DFT results

Within r2SCAN with a full core hole, an O atom (neighbours Ga at 1.84 Å (which has 4 O), Zn at 1.88 Å (3 O), Ga at 1.98 Å (3 O); 3.1 Å from the defect) at an O vacancy (charge 0; the missing O was bonded to 1 Ga and 2 Zn; nearest metals Ga at 1.5 Å, Zn at 1.7 Å, Zn at 2.8 Å, In at 3.1 Å and Ga at 3.6 Å) in underdense amorphous InGaZnO4 of density 4.75 g/cm³ (remark: such values missed their lab check; a learned potential made the glass) is found to have an oxygen K-edge absorption threshold shift ΔE relative to the same atom in the absence of the defect of -1.09 eV and an O K-edge XAS spectral centroid relative to that of the same atom in the absence of the defect of -0.06 eV. An O atom (neighbours Ga at 1.79 Å (which has 4 O), Ga at 1.88 Å (3 O), Zn at 2.03 Å (6 O); 2.68 Å from the defect) at an O vacancy (charge 0; the missing O was bonded to 1 In and 2 Ga; nearest metals Ga at 1.2 Å, In at 1.9 Å, Ga at 2.1 Å, Ga at 3.3 Å and Zn at 3.4 Å) in a-InGaZnO (In:Ga:Zn = 2:1:2) was studied in r2SCAN with half a core hole (remark: such values missed their lab check; a learned potential made the glass; it may ionize in a larger cell), where its oxygen K-edge absorption threshold shift ΔE relative to the same atom in the absence of the defect equals -0.64 eV and its O K-edge XAS spectral centroid relative to that of the same atom in the absence of the defect equals -0.04 eV.